Simulation summary

Task: estimate the AM05 result for beta-ZrSi (space group Cmcm) (remark: doubtful: it includes the strain energy of another functional's geometry).
Answer: formation energy from the elements -1.07 eV/atom
Experiment gives ZrSi (phase not stated) a formation enthalpy of -155 kJ/mol (298 K).

Q: What does TM give for Al3Cu2CoZrSc2 (space group Amm2, no. 38) (remark: doubtful: it includes the strain energy of another functional's geometry)?
A: The formation energy from the elements is -0.44 eV/atom.